amorphous Al2O3/bixbyite In2O3(001) heterostructure containing a near-interface W_In center with extra H, at a depth of 0.9 Å from interface 1 in bixbyite In2O3 / DFT-r2SCAN (remark: one site in one model; one charge is only metastable; the passivant doesn't stay bonded at the defect; its depth differs with its charge; the same calculation in HSE06 missed its lab check) / (+4/+3) charge-transition level measured from the valence-band top of bixbyite In2O3: 1.79 eV / (+3/+2) charge-transition level measured from the valence-band top of bixbyite In2O3: 2.87 eV / (+3/+1) charge-transition level measured from the valence-band top of bixbyite In2O3: 2.49 eV / (+2/+1) charge-transition level measured from the valence-band top of bixbyite In2O3: 2.10 eV